HSE gives the Sc–vacancy complex (ScGa–VGa) in gallium mononitride (GaN) (remark: Sc_Ga–v_Ga can rearrange into a lower defect) a binding energy (energy released on pairing) for (Sc_Ga-V_Ga)^{•} formed from Sc_Ga^{×} + V_Ga^{•} of -0.08 eV, a binding energy (energy released on pairing) for (Sc_Ga-V_Ga)^{×} formed from Sc_Ga^{×} + V_Ga^{×} of 0.08 eV, a binding energy (energy released on pairing) for (Sc_Ga-V_Ga)′ formed from Sc_Ga^{×} + V_Ga′ of 0.17 eV, a binding energy (energy released on pairing) for (Sc_Ga-V_Ga)′′ formed from Sc_Ga^{×} + V_Ga′′ of 0.19 eV and a binding energy (energy released on pairing) for (Sc_Ga-V_Ga)′′′ formed from Sc_Ga^{×} + V_Ga′′′ of 0.24 eV.